When an Al dopant on a Sn site (AlSn) in monoclinic AuSn₂ (C2/c, no. 15) (1 in 16) is calculated with r2SCAN, the lattice parameter a is 8.059 Å, the lattice constant b is 8.085 Å, the lattice parameter c is 5.271 Å, the mean dopant–neighbour distance over the 8 closest atoms is 3.008 Å and the relative change in volume per atom is -1.336 %.

When tetragonal Ba₇BiSb₂O₂ (I4/mmm, no. 139) is calculated with r2SCAN, the lattice parameter a is 5.349 Å and the lattice parameter c is 29.30 Å.

We ran r2SCAN on tetragonal SrZrPd₂ (P4/mmm, no. 123) and found that its lattice parameter a is 3.441 Å, its lattice parameter c is 7.454 Å, its volumetric mass density is 7.370 g/cc, its average nearest-neighbor distance ⟨d_NN⟩ is 2.952 Å and its minimum atomic pair distance r_min is 2.820 Å.

When tetragonal HfTi₂Al₂ (P4/mbm, no. 127) is calculated with r2SCAN, the lattice parameter a is 7.407 Å, the lattice parameter c is 3.203 Å, the volumetric mass density is 6.202 g/cc, the average nearest-neighbor distance ⟨d_NN⟩ is 2.677 Å and the minimum atomic pair distance r_min is 2.567 Å.